An isolated sheet of TeAsCl (P3m1, trigonal) (2 layers) was studied in LDA+SOC, where its theoretical lowest direct band-gap energy E_dir equals 0.520 eV.

The (11-20) surface of ZrPd2O6 (P-31m) (10.2 Å film) was studied in r2SCAN+D3(BJ), where its theoretical lowest direct band-gap energy E_dir equals 0.493 eV.

Within sX-LDA, the (100) surface of Li2O (P42/mnm) (10.7 Å film) is found to have a theoretical lowest direct band-gap energy E_dir of 3.331 eV.

Within r2SCAN meta-GGA, the (100) surface of Rb2AsOF5 (I4mm) (5.9 Å film) is found to have a theoretical lowest direct band-gap energy E_dir of 4.411 eV.